Computed values

When LaY3 [P63/mmc] is calculated with r²SCAN, the DOS at the Fermi level is 0.92 per eV per atom.